Simulation summary

[r²SCAN] zircon-type ZrSiO4, defect pair of an oxygen vacancy and the hydrogen interstitial, charge -2, C1 symmetry, local vibrational mode: the only one, mainly a stretch of Zr-H: fractional contribution of the defect's hydrogen atom to the kinetic energy of the mode = 0.99, polar angle θ of the displacement relative to c (defect H) = 76 deg
[r2SCAN+rVV10] (0001) face of β-Si3N4 bearing 6.0 NH2 and 6.0 NH per 100 Å², reaction N-SiHCl2* + N → N-SiCl2* + NH (hydrogen abstraction by a radical; following N-H* + SiHCl3 → N-SiHCl2* + HCl; the grafted Si is bonded to one NH of the surface), A_cell = 1.50 nm²: calculated thin-slab band gap including surface states before the reaction = 4.03 eV, calculated HOMO–LUMO gap of the thin slab at the TS (including surface states) = 1.45 eV, calculated band gap of the thin slab after the reaction step (surface states included, any gas-phase product removed) = 1.85 eV
[GGA-PBEsol] GaP, cobalt interstitial, lowest-energy structure on the migration pathway (remark: a rival form or path lies close; not checked against measurements): relaxation volume (charge state +1, electron reservoir at the VBM) = 4.1 Å³, defect relaxation volume in charge state +1 at E_F = E_CBM = 0.8 Å³
[rev-vdW-DF2] the reaction SiBr2I2* → SiBr2I* + I* on Si/Ti-terminated C54-TiSi2(131) (axes a < b < c) (remark: it probably has a faster way to split; a reactant or product has no intact minimum; further bonds break past the saddle): breaking Si-I bond distance at the TS = 3.39 Å, TS imaginary mode frequency with a frozen slab (absolute value) = 52 cm-1, net atomic Bader charges summed over the adsorbate in the transition state = -1.09 e
[r²SCAN] In-Zn-O in the amorphous phase (In:Zn at. ratio 2:1), O atom (bonded to 4 In; 3.49 Å from the defect) at interstitial H (charge -1; as a hydroxyl; nearest metals Zn at 2.4 Å, In at 2.6 Å, In at 2.7 Å, Zn at 2.8 Å and In at 2.9 Å) (remark: such values missed their lab check; a learned potential made the glass; it may ionize in a larger cell; metals trap two of the electrons, and in HSE06 such forms are almost never as stable as charge +1; includes a lasting rearrangement of the glass): ¹⁷O quadrupolar coupling constant C_Q = -2.57 MHz, quadrupolar asymmetry parameter η_Q = 0.47
[HISS + transition-state theory with r2SCAN prefactors] H at an interstitial site in amorphous In-Ga oxide (In:Ga = 3:1 at. ratio), realization no. 8 of the 180-atom cell (remark: a learned potential made the glass; the activation energy is too high, to judge by measurements): defect diffusivity at 100 °C in charge state +1, as log10(D in cm²/s) = -22.4, defect diffusivity at 200 °C in charge state +1, as log10(D in cm²/s) = -18.0
[HSE06//r2SCAN+rVV10] hydroxylated monoclinic ZrO2(001), with 7.5 bridging OH per nm², after adsorbing 3.7 HF per nm², reaction HF(g) → HF(surface, split or whole), 1.07 nm² cell (remark: not checked against measurements): mean reaction energy between zero coverage and this coverage = -1.26 eV, ΔE_r averaged over the coverage interval starting at 1.9 nm⁻² and ending at this coverage = -1.19 eV
[binary-encounter-Bethe (BEB) theory on G0W0 levels//ωB97X-D3(BJ)] gaseous SiCl2(NCO), name: dichloro(isocyanato)silicon (remark: not checked against measurements): total electron impact ionisation cross-section at 70 eV = 13.8 Å², total electron impact ionisation cross-section at 100 eV = 13.5 Å², total electron impact ionisation cross-section at 200 eV = 10.7 Å², total electron impact ionisation cross-section at 500 eV = 6.30 Å², total electron impact ionisation cross-section at 1000 eV = 3.82 Å²
[r2SCAN on r2SCAN+rVV10 geometries] (OH + H)/Si(100)-(2×1) (one pair per dimer, all OH on one side of the row), Nb atom (bonded to 5 Cl, and to O of the surface) of intact adsorbed NbCl5, adsorption density 0.85 nm⁻² (remark: the surface is metastable, as it has a lower form): net Bader charge of the niobium atom in the ground state = 2.45 e
[rev-vdW-DF2 on r2SCAN+rVV10 geometries] GeS2 glass, one CO2 molecule (remark: not checked against measurements; a learned potential made the glass; in some cells a structure isn't fully relaxed): solution energy at the most stable site (relative to the free gas, negative if bound, median of 5 cells) = -0.32 eV
[LAK on r2SCAN geometries] amorphous In-Ga-Zn oxide (In:Ga:Zn = 2:1:1), In atom (bonded to 5 O; to 6 O without the defect; 2.02 Å from the defect) at an O vacancy holding one H (charge -1; as H on metal; the missing O was bonded to 1 In, 1 Ga and 1 Zn; nearest metals Zn at 1.5 Å, Ga at 1.8 Å, In at 2.0 Å, Ga at 2.7 Å and Zn at 3.5 Å) (remark: such values missed their lab check, which had only other elements; a learned potential made the glass; the structure isn't a minimum in HSE06; it may ionize in a larger cell; metals trap two of the electrons, and in HSE06 such forms are almost never as stable as charge +1; the sign means little, as η is near 1): ¹¹⁵In C_Q = -213 MHz
[binary-encounter-Bethe (BEB) theory on G0W0 levels//ωB97X-D3(BJ)] gaseous SeCl2, name: selenium dichloride (remark: not checked against measurements): electron impact energy at maximum σ_ion = 64 eV
[r2SCAN+rVV10] Mg-doped wurtzite ZnS with Mg on 16.7% of cation sites, cell and ions relaxed to zero stress, single Zn40Mg8S48 SQS cell (remark: not checked against measurements): ε_⊥(0) relative to c at fixed strain = 7.84, static relative permittivity ε_r along c at constant strain = 8.32, ordinary component of the high-frequency dielectric tensor, E ⊥ c = 5.09, extraordinary component of the high-frequency dielectric tensor, E ∥ c = 5.20
[GGA-PBEsol] AlN:Be,Si (25 and 25 cat%, respectively), layered hexagonal structure with the layers fixed flat, cell and ions relaxed to zero stress, single Al24Be12Si12N48 SQS cell (remark: not checked against measurements): ΔE vs. wurtzite (B4) = 323.1 meV per formula unit
[r2SCAN on HSE06 geometries] antiferrodistortive SrTiO3, mercury on the titanium site, charge -1, spin 1/2, about C1 symmetry, nucleus: Ti with 6 O at 1.87 to 2.08 Å, 3.93 Å from the atom with the most spin (remark: this charge is never the stable one; some of the distortion may be the host's own; in a test radical the isotropic part was over 25% off the all-electron value): A_iso(⁴⁷Ti) = -7.75 MHz, axial component of the ⁴⁷Ti hyperfine tensor, (A∥ − a_iso)/2 = -1.59 MHz
[RPBE//rev-vdW-DF2] the reaction Ti(CH3)Cl3* → TiCl3* + CH3* on Si/Ti-terminated Ti5Si3(0001) (remark: the program warned about an electronic state; a stray imaginary mode, so a lower structure may lie near; it probably has a faster way to split): activation energy from the adsorbed reactant = 0.58 eV
[PBEsol on HSE06 geometries] m-HfO2, defect pair of lanthanum on the hafnium site and the copper interstitial, charge +1, spin 1/2, about C1 symmetry, nucleus: O with 1 Cu at 1.91 Å, 2 Hf at 2.14 to 2.15 Å and 1 La at 2.42 Å, 1.91 Å from the atom with the most spin: isotropic ¹⁷O HFCC = -23.3 MHz, A_dip(¹⁷O) (A∥ = A_iso + 2A_dip) = -18.6 MHz, ∫(ρ↑ − ρ↓) dV over the atom's Voronoi cell = 0.112 electrons
[rev-vdW-DF2] transfer of one hydrogen atom from SiH3N(CH3)2* to the surface, leaving SiH2N(CH3)2*, on Co/Si-terminated CoSi(100) with Si preadsorbed at an areal density of 13.7 nm⁻², slab cell with a surface area of 1.17 nm² (remark: this method missed its lab check on clean surfaces' barriers): activation energy from the adsorbed reactant = 0.79 eV, saddle-point energy with respect to the gaseous reactant = -0.18 eV
[r²SCAN] Ga-Zn-O in the amorphous phase (Ga:Zn at. ratio 1:2), Zn atom (bonded to 4 O; 3.78 Å from the defect) at an O vacancy holding one H (charge -1; as H on metal; the missing O was bonded to 2 Ga and 1 Zn; nearest metals Zn at 1.8 Å, Ga at 1.9 Å, Ga at 2.1 Å, Zn at 2.7 Å and Ga at 3.4 Å) (remark: not checked against measurements; a learned potential made the glass; metals trap two of the electrons, and in HSE06 such forms are almost never as stable as charge +1; without the cell's charged background, about 0.2 eV higher per unit of positive charge; with the core hole its sign may differ): Zn 1s XPS binding energy shift (initial-state approximation) referenced to the mean of all Zn sites in the defect-free film = 0.43 eV, defect-induced initial-state shift in the Zn 1s binding energy of the same atom = -0.01 eV
[r²SCAN] a-InGaZnO (In:Ga:Zn = 2:1:3), O atom (bonded to 2 In, 1 Ga and 1 Zn at 1.85 to 2.52 Å), pristine structure from quench run 3 (remark: such values missed their lab check; a learned potential made the glass): ¹⁷O quadrupolar coupling constant C_Q = -3.67 MHz, quadrupolar asymmetry parameter η_Q = 0.33
[r²SCAN] a-InGaZnO (In:Ga:Zn = 1:3:2), O atom (neighbours Ga at 1.84 Å (which has 3 O), Ga at 1.89 Å (4 O), Zn at 2.01 Å (4 O); 1.87 Å from the defect) at an O vacancy with one H 3.8 Å away (charge -1; as H on metal; the missing O was bonded to 3 Ga; the metals nearest to the vacant site are Ga at 1.4 Å, In at 2.1 Å, Zn at 2.4 Å, Ga at 3.3 Å and Ga at 3.4 Å) (remark: not checked against measurements; a learned potential made the glass; metals trap two of the electrons, and in HSE06 such forms are almost never as stable as charge +1; without the cell's charged background, about 0.2 eV higher per unit of positive charge; with the core hole its sign may differ): O 1s XPS binding energy shift (initial-state approximation) referenced to the mean of all O sites in the defect-free film = -0.25 eV, defect-induced initial-state shift in the O 1s binding energy of the same atom = -0.83 eV
[HISS] vacant O site near the interface of La-doped HfO2/SiO2 on Si(001), 1.0 Å into the amorphous HfO2 from interface 2, the first interface of SiO2 with HfO2, total charge 0, reaction: the O vacancy + H2 → 2 H on its cations (remark: one path at one site in one model; not checked against measurements): ΔE‡ (forward) = 0.59 eV, back-reaction barrier, E_b,rev = 1.28 eV, energy of reaction (final minus initial state) = -0.69 eV
[binary-encounter-Bethe (BEB) theory on Hartree-Fock orbitals with an ωB97M-V threshold] gaseous InMe2(OAc), name: (acetato)dimethylindium (remark: this method missed its lab check): maximum total ionisation cross section by electron impact = 16.4 Å²
[r2SCAN with a full core hole] a-InGaZnO (In:Ga:Zn = 2:3:1), O atom (neighbours Ga at 1.97 Å (which has 5 O), Ga at 2.02 Å (5 O), In at 2.29 Å (6 O), In at 2.31 Å (6 O)), defect-free, quenched sample 2, rearranged to a lower-energy structure, broadened by 1 eV, energy axis aligned to the experimental ZnO peak (remark: not checked against measurements; a learned potential made the glass): O K-edge XANES peak height (absolute cross section, peak 1 of 3) = 1.61 Mb, σ_abs at O K-edge peak 2 of 3 = 0.76 Mb, O K-edge XAS peak height (absolute cross section, 3rd of 3 peaks) = 0.55 Mb